Simulation summary

a (100)-oriented AgCuZn2 surface (I-4m2, no. 119) (3.7 Å thick film) was studied in hybrid DFT (HSE06), where its vacuum work function equals 4.1 eV.
Within DFT (PBEsol), the point defect Zn_Cd (site 3 of 3) in Cd6CuInO8 (P-42m, no. 111) (1 of 12 replaced) is found to have a substitution energy of -0.8 eV.